When an interstitial N2 molecule in amorphous In-Ga-Zn oxide (In:Ga:Zn = 1:2:1) (relative to N2 gas with E_F at the conduction band minimum, for a void-adjacent site whose q = 0 configuration is molecular N2 with neither N metal-bound) is calculated with DD-PBE0 (remark: a learned potential made the glass; not checked against measurements; without dispersion; one site in one model), the formation energy (charge 0) is 1.29 eV.
We ran RPBE//rev-vdW-DF2 on MoCp2Cl adsorbed on Mo(110) (remark: the same calculation in rev-vdW-DF2 missed its lab check; some starts fell apart, so it may be short-lived) and found that its formation energy (against Mo(s), CH4(g), HCl(g) and H2(g)) is 10.72 eV.
We ran rev-vdW-DF2 on Ru(cyclo[CCHCHCHCH])Cp adsorbed on Ru/Si-terminated CsCl-type RuSi(110) (remark: this method missed its lab check) and found that its formation energy (against Ru(s), CH4(g) and H2(g)) is 10.62 eV.
When MoO on Si-terminated h-MoSi2(10-11) is calculated with optB88-vdW//rev-vdW-DF2 (remark: the same calculation in rev-vdW-DF2 missed its lab check), the formation energy (against Mo(s), H2O(g) and H2(g)) is -0.61 eV.
When Ru(CO) adsorbed on Ru(0001) precovered with 7.9 CO per nm² (1.02 nm² cell) is calculated with RPBE//rev-vdW-DF2 (remark: the same calculation in rev-vdW-DF2 missed its lab check on clean surfaces; an adsorbed state may be short-lived), the formation energy (against Ru(s), CH4(g), H2O(g) and H2(g)) is 4.18 eV and the change in adsorption energy from the clean surface (positive if weaker) is 1.66 eV.
We ran rev-vdW-DF2 on SiCl adspecies on the Si termination of C54 TiSi2(111) (remark: this method missed its lab check) and found that its formation energy (against SiH4(g), HCl(g) and H2(g)) is -1.02 eV.
When Ti(NH)Cl4* on N/Ti-terminated TiN(100) is calculated with RPBE//rev-vdW-DF2 (remark: the same calculation in rev-vdW-DF2 missed its lab check), the formation energy (against Ti(s), HCl(g), NH3(g) and H2(g)) is -6.26 eV.
When N on O's site in amorphous In-Zn oxide (In:Zn = 2:1) (at an O site originally bonded to Zn at 1.87 Å, In at 2.04 Å, Zn at 2.05 Å, Fermi level at the conduction band minimum, against ½N2 and ½O2) is calculated with DD-PBE0 (remark: a learned potential made the glass; not checked against measurements, and a related check on crystals missed; a single hole may be bound too weakly; one site in one model), the formation energy (charge 0) is 4.47 eV.
We ran optB88-vdW//rev-vdW-DF2 on a CoCl adsorbate on Si-terminated CoSi2(111) bearing 2.7 Co atoms nm⁻² (simulation cell of 1.12 nm² in the surface plane) (remark: the same calculation in rev-vdW-DF2 missed its lab check on clean surfaces; the program warned about an electronic state) and found that its formation energy (against Co(s), HCl(g) and H2(g)) is -1.06 eV and its change in adsorption energy from the clean surface (positive if weaker) is 0.11 eV.
When CH2CHCH2(ads) on (Co,Si)-terminated CoSi(100) (Si precoverage = 13.7 atoms/nm²) (simulation cell of 1.17 nm² in the surface plane) is calculated with rev-vdW-DF2 (remark: this method missed its lab check on clean surfaces; the surface itself rearranges; the layer rearranges into a higher form than its reference, and a lower one may exist), the formation energy (against CH4(g) and H2(g)) is 1.53 eV and the change in adsorption energy from the clean surface (positive if weaker) is -0.30 eV.
We ran DD-PBE0 on a +2 charged peroxide defect (self-trapped holes) in amorphous InGaZnO4 with a low density of 5.24 g cm⁻³ (on atoms up to a few Å from a valence-band-edge O atom initially bound to Ga at 1.81 Å and to Zn at 1.93 and 1.95 Å, Fermi energy at the conduction band edge, with respect to the perfect film) (remark: a learned potential made the glass; not checked against measurements, and a related check on crystals missed; one site in one model) and found that its formation energy (charge +2) is 5.12 eV.
When IrF adsorbed on Ir(111) precovered with 2.9 I per nm² (1.03 nm² cell) is calculated with optB88-vdW//rev-vdW-DF2 (remark: the same calculation in rev-vdW-DF2 missed its lab check on clean surfaces), the formation energy (against Ir(s), HF(g) and H2(g)) is 0.60 eV and the change in adsorption energy from the clean surface (positive if weaker) is 0.03 eV.
We ran RPBE//rev-vdW-DF2 on CH2C(O)CHCCHC on Rh(111) (remark: the same calculation in rev-vdW-DF2 missed its lab check) and found that its formation energy (against CH4(g), H2O(g) and H2(g)) is 8.64 eV.
When Mo(NH3)Br2 on β-Mo2N(001) with both Mo and N atoms in the terminating layer is calculated with optB88-vdW//rev-vdW-DF2 (remark: the same calculation in rev-vdW-DF2 missed its lab check; some starts fell apart, so it may be short-lived), the formation energy (against Mo(s), HBr(g), NH3(g) and H2(g)) is -4.33 eV.
We ran RPBE//rev-vdW-DF2 on CH3N(CH2)CH3 on Pt(111) (remark: the same calculation in rev-vdW-DF2 missed its lab check) and found that its formation energy (against CH4(g), NH3(g) and H2(g)) is 3.31 eV.
When Ni(tmeda)(C2H4)Cl adsorbed on Al/Ni-terminated NiAl(110) (tmeda: tetramethylethylenediamine) is calculated with optB88-vdW//rev-vdW-DF2 (remark: the same calculation in rev-vdW-DF2 missed its lab check; a bond is so stretched that an adsorbate may be little more than its pieces; some starts fell apart, so it may be short-lived), the formation energy (against Ni(s), CH4(g), NH3(g), HCl(g) and H2(g)) is 5.46 eV.